Simulation summary

unsupported (001) slab of rutile TiO₂ (space group P42/mnm) containing 10 cation layers, 2 by 2 cell, each surface having taken up 4 H₂O for every 84 Å² by one-shot HSE06 on r2SCAN+rVV10 orbitals and geometries (remark: not checked against measurements; sensitive to the arrangement of H; one-shot gaps come out too wide in this compound; the k-mesh can miss a band edge) => bulk-referenced electron affinity (average of the two surfaces) 3.46 eV
slab model of the monoclinic Hf₀.₅Zr₀.₅O₂ (1̄11) surface (P21/c, free-standing, 5 cation layers), Hf and Zr ordered in alternating planes, 2 × (O → NH) per face per 44 Å² surface cell by r2SCAN+rVV10 (remark: not checked against measurements; sensitive to the arrangement of H; the k-mesh can miss a band edge) => bulk-referenced electron affinity (average of the two surfaces) 1.83 eV
a free-standing (011) film of 8 cation layers cut from monoclinic (P21/c) ZrO2, bare by r2SCAN+rVV10 (remark: not checked against measurements; the k-mesh can miss a band edge) => bulk-referenced electron affinity (average of the two surfaces) 2.14 eV
a free-standing (110) film of 8 cation layers cut from cubic (fluorite, Fm-3m) CeO2, with 2 HF taken up on each face per 42 Å² cell by one-shot HSE06 on r2SCAN+rVV10 orbitals and geometries (remark: not checked against measurements; sensitive to the arrangement of H; one-shot gaps come out too wide in this compound; the k-mesh can miss a band edge) => electron affinity (EA) at the higher-vacuum-level face 4.77 eV, EA (lower-vacuum-level face) 2.87 eV, theoretical energy gap (counting any surface states) 4.36 eV
6-cation-layer α-Al₂O₃(112̄0) slab (corundum, R3̄c) in vacuum, planes indexed using lattice constants 4.8, 4.8, 13.0 Å, after adsorption of 4 HF on each face of the 36 Å² cell by r2SCAN+rVV10 (remark: not checked against measurements; some molecules are loosely bound and turn easily; sensitive to the arrangement of H; the k-mesh can miss a band edge) => bulk-referenced electron affinity (average of the two surfaces) 0.85 eV
unsupported (001) slab of rutile SnO₂ (space group P42/mnm) containing 5 cation layers, clean surface by r2SCAN+rVV10 (remark: not checked against measurements; the k-mesh can miss a band edge) => bulk-referenced electron affinity (average of the two surfaces) 4.96 eV
substrate-free HfO₂ film 2 cation layers thick, cut parallel to the (001) plane of the tetragonal P42/nmc crystal, indexed to lattice parameters 3.6, 3.6 and 5.2 Å, clean slab with relaxed in-plane lattice vectors, no symmetry breaking allowed, areas of the bulk-truncated slab by HSE06 on r2SCAN+rVV10 geometries (remark: not checked against measurements; keeps its phase only while its symmetry is held; the k-mesh can miss a band edge) => bulk-referenced electron affinity (average of the two surfaces) 2.60 eV
unsupported AlN(110) film (NaCl structure, Fm-3m, 12 cation layers), clean surface by one-shot HSE06 on r2SCAN+rVV10 orbitals and geometries (remark: not checked against measurements; the k-mesh can miss a band edge) => bulk-referenced electron affinity (average of the two surfaces) 0.14 eV
unsupported (101) slab of rutile GeO₂ (space group P42/mnm) containing 6 cation layers, 2 by 1 cell, each surface having taken up 2 HCl for every 46 Å² by r2SCAN+rVV10 (remark: not checked against measurements; sensitive to the arrangement of H; the k-mesh can miss a band edge) => bulk-referenced electron affinity (average of the two surfaces) 5.57 eV
8-cation-layer free-standing (112̄0) slab of hexagonal wurtzite GaN (P63mc), clean surface by r2SCAN+rVV10 (remark: not checked against measurements; the k-mesh can miss a band edge) => bulk-referenced electron affinity (average of the two surfaces) 3.83 eV
unsupported MgO(100) film (NaCl structure, Fm-3m, 8 cation layers), -2% equibiaxial strain, adsorbate-free by HSE06 on r2SCAN+rVV10 geometries (remark: not checked against measurements; the k-mesh can miss a band edge) => bulk-referenced electron affinity (average of the two surfaces) -0.88 eV